Computed values

LDA on r2SCAN+rVV10 geometries run on a free-standing (001) film of 6 cation layers cut from polar orthorhombic (Pca21) Hf0.5Zr0.5O2, polar axis c, Hf and Zr in alternate planes, at +3% biaxial strain, bare, faces named by its polarization as cut (remark: not checked against measurements) finished: excess energy of the equally strained parent bulk over the zero-strain bulk monoclinic polymorph (P21/c) = 170.2 meV per cation
one-shot HSE06 on r2SCAN+rVV10 orbitals and geometries run on freestanding ZrO2 membrane with (001) faces and 6 cation layers, derived from the polar oIII polymorph (Pca2_1), polar direction c, strained +3% along both in-plane directions, compensating ions added per 28 Å² cell: 1 OH⁻ on the positive side, 1 H⁺ on the negative side (remark: not checked against measurements) finished: excess energy of the equally strained parent bulk over the zero-strain bulk monoclinic polymorph (P21/c) = 143.3 meV per cation